Computed values

methylated amorphous SiO₂ with 2.8 × 10¹⁴ Si-CH₃/cm² and 1.4 × 10¹⁴ OH/cm² (SiOCH model), trichloro(propyl)silane adsorbed, 1.45 nm² cell / r2SCAN+rVV10 (remark: not checked against measurements; one patch of a glass that a learned potential made; the slab may have a lower form) / non-dissociative adsorption energy (negative if bound): -0.64 eV
bare TiN(100) surface, MoO2Cl2 adsorbed on a full inhibitor layer of pivalic acid (bound by tBuCOOH → C5H9O2* + ½ H2; 3.9 per nm²), less one molecule per cell,, 1.78 nm² cell / r2SCAN+rVV10 (remark: it binds more strongly between the inhibitors; the adsorbed precursor is ionized, so this holds only at about one per cell) / shortest O–H distance between the molecule and an inhibitor (O in the molecule, H in the inhibitor): 2.34 angstrom / z-position of the precursor Mo relative to the top heavy atom of the undisturbed layer: 1.9 angstrom / net Bader charge of the adsorbed molecule: -0.49 e
In/Gd co-substituted wurtzite AlN with cation-site fractions of 4.17% In and 4.17% Gd, stress-free, one quasi-random Al44In2Gd2N48 cell / DFT-HSE06 (remark: this method missed its lab check; 4f levels left out) / computed energy band gap (counting any defect levels): 4.84 eV
a-In–Ga–Zn–O with cation ratio In:Ga:Zn = 1:1:4, In atom (bonded to 6 O; to 5 O without the defect; 3.14 Å from the defect) at an O vacancy (charge +2; the missing O was bonded to 2 Ga and 1 Zn; nearest metals Zn at 2.6 Å, Ga at 3.0 Å, Zn at 3.1 Å, Ga at 3.1 Å and In at 3.1 Å) / DFT-r2SCAN (remark: such values missed their lab check, which had only other elements; a learned potential made the glass; includes a lasting rearrangement of the glass) / C_Q(¹¹⁵In): 261 MHz / quadrupole asymmetry parameter η: 0.31
polar orthorhombic (Pca21) ZrO2, clamped to the polar phase's (001) plane at -2% biaxial strain, in its own lowest orientation / DFT-r2SCAN (remark: not checked against measurements) / min(a_pc, b_pc, c_pc): 4.970 angstrom / intermediate pseudo-cubic cell parameter: 5.180 angstrom / largest pseudocubic lattice parameter: 5.304 angstrom
the gas-phase dissociative ionization e⁻ + CH2FCH=CH2 → allyl + F⁺ + 2 e⁻, parent molecule: 3-fluoropropene, allyl: allyl radical / r2SCAN-D4//ωB97X-D3(BJ) / 0 K thermochemical threshold energy: 21.44 eV
bare Cu(111), inhibitor layer of benzotriazole (bound by benzotriazole → C6H4N3* + ½ H2), 1.48 nm² cell / r2SCAN+rVV10 (remark: this method missed its lab check on layers' densities and losses) / mean reaction energy of the molecules added between 4 and 4.7 per nm²: -0.94 eV / mean reaction energy of the molecules added between 4.7 and 5.4 per nm²: 0.37 eV
fcc Cu(111) / bcc W(110) junction, listed from the bottom up, matched at 10:8 surface cells, strained by up to 1.2%, each crystal's close-packed rows turned from the last one's by 6° / PBEsol+SOC + Landauer transport (remark: the same calculation in r2SCAN missed its lab check; an idealized interface) / ASR (area-specific resistance): 2.76 fΩ m² / 1 − T̄ for electrons incident from the lower Cu (T̄ = mean transmission probability): 76.7 % / average reflection probability R for electrons incident from the upper W side: 66.4 % / area-normalised Landauer conductance, G/A: 0.2590 ×10¹⁵ S/m²